Calculated properties

With r2SCAN, we obtain for lanthanum yttrium oxide [R-3, No. 148] a wavenumber of the lowest-lying optical phonon at the Brillouin zone centre (negative if imaginary) of 122.4 cm-1, an average ε∞ of 4.058, a long-wavelength index of refraction (isotropic average) of 2.014 and a refractive index difference ne − no of -0.045.

Calculations on Br2 Cl1 K3 [P-3m1, No. 164] (P = 1 GPa) with r2SCAN (remark: without LO-TO splitting) yield a highest-frequency Γ mode without LO–TO splitting of 180 cm-1.

With HSE06, we obtain for Pb2ScTaO6 [P4/mmm] (on the lattice of Pb2AlTaO6) an avg. NN distance rNN of 2.082 angstrom and an average nearest-neighbor distance at the 6-coordinate Sc site of 1.986 angstrom.

Calculations on InB4P4Sb [I-4] with r2SCAN yield a crystal density of 4.455 g/cm3, an avg. NN distance rNN of 2.078 angstrom, a lattice constant a of 7.766 angstrom, a cell parameter along the c axis of 4.990 angstrom and an average nearest-neighbor distance at the 4-coordinate In site of 2.458 angstrom.

With rev-vdW-DF2, we obtain for half-Heusler TaIrGe (remark: without LO-TO splitting) a highest-frequency Γ mode without LO–TO splitting of 204 cm-1.

With r2SCAN, we obtain for sodium lithium bismuth iodide (NaLi2BiI6) [R3, No. 146] ((0001)-plane biaxial strain: +3%, cell clamped out of plane) an avg. NN distance rNN of 3.044 angstrom, a d_min(I–first shell) of 2.961 angstrom and a longest I bond length in the first coordination shell of 3.356 angstrom.

Calculations on Ca4Mg2Sb3As [Cm] with WC yield a formation energy from the elements of -0.99 eV/atom.

Calculations on niobium tantalum tungsten silicide (NbTaW2Si2) [Fmm2, No. 42] with PBEsol+DMFT yield a largest long-lived d-shell local moment in the paramagnetic state of 0.133 μB, a maximum instantaneous local moment of a d shell of 1.720 μB and a quasiparticle mass renormalisation of 1.024.

With optB88-vdW, we obtain for barium rhodium arsenide (BaRh2As) [R-3m, No. 166] a mean atomic volume of 22.4 Å^3/atom.

Calculations on AgSn2Br5 [C2/c] with PBEsol (remark: doubtful) yield a harmonic average of the effective mass of holes over crystal directions of 0.864 m_e.

Calculations on Cu2MgGeSe4 [I-42m] with PET-MAD-S 1.6 (machine-learned potential) yield a K0 of 59 GPa.

Calculations on zirconium hafnium niobium selenide (Zr2HfNbSe8) [C2/m, No. 12] with vdW-DF yield a mean atomic volume of 26.9 Å^3/atom.